## TeOF2 (P21), electrons
HSE06 + spin-orbit coupling results
thermopower S with 1e+18 carriers/cm³ at 300 K: -599 μV/K
thermopower S with 1e+19 carriers/cm³ at 300 K: -401 μV/K
thermopower S with 1e+20 carriers/cm³ at 300 K: -209 μV/K
thermopower S with 1e+21 carriers/cm³ at 300 K: -66 μV/K

## 2H-CuScO2 (P63/mmc), electrons
r2SCAN + spin-orbit coupling results
thermopower S with 1e+18 carriers/cm³ at 300 K: -599 μV/K
thermopower S with 1e+19 carriers/cm³ at 300 K: -402 μV/K
thermopower S with 1e+20 carriers/cm³ at 300 K: -215 μV/K
thermopower S with 1e+21 carriers/cm³ at 300 K: -93 μV/K

## BaAl(BO3)F2 (P-62c), electrons
r2SCAN + spin-orbit coupling results
thermopower S with 1e+18 carriers/cm³ at 300 K: -394 μV/K
thermopower S with 1e+19 carriers/cm³ at 300 K: -204 μV/K
thermopower S with 1e+20 carriers/cm³ at 300 K: -61 μV/K

## Al4BaO7 (Pnma, #62), hole carriers
HSE06 + spin-orbit coupling results
remark: The holes are so heavy that they may hop rather than move in bands, which the calculation assumes
thermopower S with 1e+18 carriers/cm³ at 300 K: 764 μV/K
thermopower S with 1e+19 carriers/cm³ at 300 K: 566 μV/K
thermopower S with 1e+20 carriers/cm³ at 300 K: 368 μV/K
thermopower S with 1e+21 carriers/cm³ at 300 K: 176 μV/K

## ReTeS (F-43m), electrons
r2SCAN + spin-orbit coupling results
remark: The undoped crystal's own electrons and holes change the coefficient by 10 μV/K or more up to 10¹⁹ per cm³ at 300 K, up to 10²⁰ at 600 K and up to 10²¹ at 900 K, and the second set's often at heavier doping and lower temperature too. Those values, of which some even have their sign reversed, hang on the gap, and on giving electrons and holes the same relaxation time. r2SCAN usually makes a gap too narrow. HSE06 gives these bands a gap of 0.43 eV
thermopower S with 1e+18 carriers/cm³ at 300 K: -58 μV/K
thermopower S with 1e+19 carriers/cm³ at 300 K: -262 μV/K
thermopower S with 1e+20 carriers/cm³ at 300 K: -121 μV/K
thermopower S with 1e+21 carriers/cm³ at 300 K: -55 μV/K

## MgGeSe2 (P-3m1, #164), hole carriers
HSE06 + spin-orbit coupling results
thermopower S with 1e+18 carriers/cm³ at 300 K: 575 μV/K
thermopower S with 1e+19 carriers/cm³ at 300 K: 377 μV/K
thermopower S with 1e+20 carriers/cm³ at 300 K: 186 μV/K
thermopower S with 1e+21 carriers/cm³ at 300 K: 40 μV/K

## orthorhombic scandium tungstate, negative charge carriers (e⁻)
HSE06 hybrid DFT results
thermopower S with 1e+18 carriers/cm³ at 300 K: -608 μV/K
thermopower S with 1e+19 carriers/cm³ at 300 K: -410 μV/K
thermopower S with 1e+20 carriers/cm³ at 300 K: -215 μV/K
thermopower S with 1e+21 carriers/cm³ at 300 K: -60 μV/K

## AlBaH5 (Pna2_1, #33), hole carriers
r2SCAN + spin-orbit coupling results
thermopower S with 1e+18 carriers/cm³ at 300 K: 522 μV/K
thermopower S with 1e+19 carriers/cm³ at 300 K: 325 μV/K
thermopower S with 1e+20 carriers/cm³ at 300 K: 145 μV/K
thermopower S with 1e+21 carriers/cm³ at 300 K: 39 μV/K

## LiSiBO4 (I-4, #82), hole carriers
HSE06 + spin-orbit coupling results
thermopower S with 1e+18 carriers/cm³ at 300 K: 748 μV/K
thermopower S with 1e+19 carriers/cm³ at 300 K: 550 μV/K
thermopower S with 1e+20 carriers/cm³ at 300 K: 354 μV/K
thermopower S with 1e+21 carriers/cm³ at 300 K: 177 μV/K

## PtMgBa3O6 (R-3c, #167), negative charge carriers (e⁻)
r2SCAN + spin-orbit coupling results
remark: The electrons are so heavy that they may hop rather than move in bands, which the calculation assumes
thermopower S with 1e+18 carriers/cm³ at 300 K: -780 μV/K
thermopower S with 1e+19 carriers/cm³ at 300 K: -582 μV/K
thermopower S with 1e+20 carriers/cm³ at 300 K: -384 μV/K
thermopower S with 1e+21 carriers/cm³ at 300 K: -193 μV/K

## NbSeBr3 (P2/c, #13), hole carriers
r2SCAN + spin-orbit coupling results
remark: The undoped crystal's own electrons and holes change the coefficient by 10 μV/K or more up to 10¹⁹ per cm³ at 900 K, and the second set's often at heavier doping and lower temperature too. Those values hang on the gap, and on giving electrons and holes the same relaxation time. r2SCAN usually makes a gap too narrow. HSE06 gives these bands a gap of 1.68 eV
thermopower S with 1e+18 carriers/cm³ at 300 K: 591 μV/K
thermopower S with 1e+19 carriers/cm³ at 300 K: 393 μV/K
thermopower S with 1e+20 carriers/cm³ at 300 K: 203 μV/K
thermopower S with 1e+21 carriers/cm³ at 300 K: 61 μV/K

## NiTaTe5 (Cmcm, #63), hole carriers
r2SCAN + spin-orbit coupling results
remark: The undoped crystal's own electrons and holes change the coefficient by 10 μV/K or more up to 10²¹ per cm³ at 300 K, up to 10²¹ at 600 K and up to 10²¹ at 900 K, and the second set's often at heavier doping and lower temperature too. Those values, of which some even have their sign reversed, hang on the overlap, and on giving electrons and holes the same relaxation time. r2SCAN can close a real gap. HSE06 gives these bands no gap
thermopower S with 1e+18 carriers/cm³ at 300 K: -1 μV/K
thermopower S with 1e+19 carriers/cm³ at 300 K: -1 μV/K
thermopower S with 1e+20 carriers/cm³ at 300 K: -2 μV/K
thermopower S with 1e+21 carriers/cm³ at 300 K: -2 μV/K

## 1T-platinum disulfide, negative charge carriers (e⁻)
HSE06 + spin-orbit coupling results
thermopower S with 1e+18 carriers/cm³ at 300 K: -538 μV/K
thermopower S with 1e+19 carriers/cm³ at 300 K: -342 μV/K
thermopower S with 1e+20 carriers/cm³ at 300 K: -171 μV/K
thermopower S with 1e+21 carriers/cm³ at 300 K: -96 μV/K

## ScNH3Br3 (P-1, #2), hole carriers
r2SCAN + spin-orbit coupling results
thermopower S with 1e+18 carriers/cm³ at 300 K: 581 μV/K
thermopower S with 1e+19 carriers/cm³ at 300 K: 384 μV/K
thermopower S with 1e+20 carriers/cm³ at 300 K: 196 μV/K
thermopower S with 1e+21 carriers/cm³ at 300 K: 50 μV/K

## Zn2MoO7Te (P2_1, #4), negative charge carriers (e⁻)
r2SCAN + spin-orbit coupling results
thermopower S with 1e+18 carriers/cm³ at 300 K: -620 μV/K
thermopower S with 1e+19 carriers/cm³ at 300 K: -423 μV/K
thermopower S with 1e+20 carriers/cm³ at 300 K: -238 μV/K
thermopower S with 1e+21 carriers/cm³ at 300 K: -107 μV/K

## Ga7Ni3 (Im-3m, #229), hole carriers
HSE06 + spin-orbit coupling results
thermopower S with 1e+18 carriers/cm³ at 300 K: -3 μV/K
thermopower S with 1e+19 carriers/cm³ at 300 K: -3 μV/K
thermopower S with 1e+20 carriers/cm³ at 300 K: -3 μV/K
thermopower S with 1e+21 carriers/cm³ at 300 K: 0 μV/K

## monoclinic WCdSr2O6, hole carriers
HSE06 + spin-orbit coupling results
thermopower S with 1e+18 carriers/cm³ at 300 K: 640 μV/K
thermopower S with 1e+19 carriers/cm³ at 300 K: 447 μV/K
thermopower S with 1e+20 carriers/cm³ at 300 K: 282 μV/K
thermopower S with 1e+21 carriers/cm³ at 300 K: 156 μV/K

## NaAuO2 (Cmcm), holes
r2SCAN + spin-orbit coupling results
thermopower S with 1e+18 carriers/cm³ at 300 K: 640 μV/K
thermopower S with 1e+19 carriers/cm³ at 300 K: 443 μV/K
thermopower S with 1e+20 carriers/cm³ at 300 K: 255 μV/K
thermopower S with 1e+21 carriers/cm³ at 300 K: 112 μV/K

## Mo2Se3S (P3m1, #156), negative charge carriers (e⁻)
HSE06 + spin-orbit coupling results
thermopower S with 1e+18 carriers/cm³ at 300 K: -521 μV/K
thermopower S with 1e+19 carriers/cm³ at 300 K: -324 μV/K
thermopower S with 1e+20 carriers/cm³ at 300 K: -142 μV/K
thermopower S with 1e+21 carriers/cm³ at 300 K: -59 μV/K

## CZTS (P-42c, #112), hole carriers
r2SCAN + spin-orbit coupling results
remark: The undoped crystal's own electrons and holes change the coefficient by 10 μV/K or more up to 10¹⁸ per cm³ at 600 K and up to 10¹⁹ at 900 K, and the second set's often at heavier doping and lower temperature too. Those values, of which some even have their sign reversed, hang on the gap, and on giving electrons and holes the same relaxation time. r2SCAN usually makes a gap too narrow. HSE06 gives these bands a gap of 1.28 eV
thermopower S with 1e+18 carriers/cm³ at 300 K: 552 μV/K
thermopower S with 1e+19 carriers/cm³ at 300 K: 360 μV/K
thermopower S with 1e+20 carriers/cm³ at 300 K: 199 μV/K
thermopower S with 1e+21 carriers/cm³ at 300 K: 72 μV/K

## ZnBeGe2As4 (I-42m, #121), negative charge carriers (e⁻)
HSE06 + spin-orbit coupling results
thermopower S with 1e+18 carriers/cm³ at 300 K: -298 μV/K
thermopower S with 1e+19 carriers/cm³ at 300 K: -124 μV/K
thermopower S with 1e+20 carriers/cm³ at 300 K: -39 μV/K

## RuSbS (P2_1/c, #14), hole carriers
HSE06 + spin-orbit coupling results
thermopower S with 1e+18 carriers/cm³ at 300 K: 502 μV/K
thermopower S with 1e+19 carriers/cm³ at 300 K: 309 μV/K
thermopower S with 1e+20 carriers/cm³ at 300 K: 156 μV/K
thermopower S with 1e+21 carriers/cm³ at 300 K: 72 μV/K

## AgBaP (P6_3/mmc, #194), negative charge carriers (e⁻)
HSE06 + spin-orbit coupling results
thermopower S with 1e+18 carriers/cm³ at 300 K: -503 μV/K
thermopower S with 1e+19 carriers/cm³ at 300 K: -308 μV/K
thermopower S with 1e+20 carriers/cm³ at 300 K: -136 μV/K
thermopower S with 1e+21 carriers/cm³ at 300 K: -59 μV/K

## lithium chromate (R-3, #148), hole carriers
r2SCAN + spin-orbit coupling results
remark: The holes are so heavy that they may hop rather than move in bands, which the calculation assumes
thermopower S with 1e+18 carriers/cm³ at 300 K: 768 μV/K
thermopower S with 1e+19 carriers/cm³ at 300 K: 570 μV/K
thermopower S with 1e+20 carriers/cm³ at 300 K: 372 μV/K
thermopower S with 1e+21 carriers/cm³ at 300 K: 181 μV/K

## C2H5KN3O4PS (P-1, #2), hole carriers
r2SCAN + spin-orbit coupling results
remark: The holes are so heavy that they may hop rather than move in bands, which the calculation assumes
thermopower S with 1e+18 carriers/cm³ at 300 K: 759 μV/K
thermopower S with 1e+19 carriers/cm³ at 300 K: 561 μV/K
thermopower S with 1e+20 carriers/cm³ at 300 K: 362 μV/K
thermopower S with 1e+21 carriers/cm³ at 300 K: 160 μV/K

## elpasolite YNaCs2Br6, negative charge carriers (e⁻)
r2SCAN + spin-orbit coupling results
thermopower S with 1e+18 carriers/cm³ at 300 K: -665 μV/K
thermopower S with 1e+19 carriers/cm³ at 300 K: -467 μV/K
thermopower S with 1e+20 carriers/cm³ at 300 K: -276 μV/K
thermopower S with 1e+21 carriers/cm³ at 300 K: -114 μV/K

## HZO (P4/nbm, #125), negative charge carriers (e⁻)
HSE06 + spin-orbit coupling results
thermopower S with 1e+18 carriers/cm³ at 300 K: -468 μV/K
thermopower S with 1e+19 carriers/cm³ at 300 K: -274 μV/K
thermopower S with 1e+20 carriers/cm³ at 300 K: -106 μV/K
thermopower S with 1e+21 carriers/cm³ at 300 K: -26 μV/K

## AgNbO7Se2 (Cmcm, #63), hole carriers
r2SCAN + spin-orbit coupling results
remark: The holes are so heavy that they may hop rather than move in bands, which the calculation assumes
thermopower S with 1e+18 carriers/cm³ at 300 K: 718 μV/K
thermopower S with 1e+19 carriers/cm³ at 300 K: 520 μV/K
thermopower S with 1e+20 carriers/cm³ at 300 K: 322 μV/K
thermopower S with 1e+21 carriers/cm³ at 300 K: 129 μV/K

## zirconium titanate (P1, #1), hole carriers
HSE06 + spin-orbit coupling results
thermopower S with 1e+18 carriers/cm³ at 300 K: 646 μV/K
thermopower S with 1e+19 carriers/cm³ at 300 K: 448 μV/K
thermopower S with 1e+20 carriers/cm³ at 300 K: 254 μV/K
thermopower S with 1e+21 carriers/cm³ at 300 K: 91 μV/K

## BeNaB3O6 (Pna2_1, #33), negative charge carriers (e⁻)
HSE06 + spin-orbit coupling results
thermopower S with 1e+18 carriers/cm³ at 300 K: -433 μV/K
thermopower S with 1e+19 carriers/cm³ at 300 K: -240 μV/K
thermopower S with 1e+20 carriers/cm³ at 300 K: -82 μV/K

## YbHgSn (P63mc), holes
r2SCAN + spin-orbit coupling results
remark: The undoped crystal's own electrons and holes change the coefficient by 10 μV/K or more up to 10²¹ per cm³ at 300 K, up to 10²¹ at 600 K and up to 10²¹ at 900 K, and the second set's often at heavier doping and lower temperature too. Those values, of which some even have their sign reversed, hang on the overlap, and on giving electrons and holes the same relaxation time. r2SCAN can close a real gap
thermopower S with 1e+18 carriers/cm³ at 300 K: -53 μV/K
thermopower S with 1e+19 carriers/cm³ at 300 K: -53 μV/K
thermopower S with 1e+20 carriers/cm³ at 300 K: -54 μV/K
thermopower S with 1e+21 carriers/cm³ at 300 K: -62 μV/K

## Ga2GeO5 (Cmcm, #63), hole carriers
r2SCAN + spin-orbit coupling results
thermopower S with 1e+18 carriers/cm³ at 300 K: 660 μV/K
thermopower S with 1e+19 carriers/cm³ at 300 K: 462 μV/K
thermopower S with 1e+20 carriers/cm³ at 300 K: 267 μV/K
thermopower S with 1e+21 carriers/cm³ at 300 K: 104 μV/K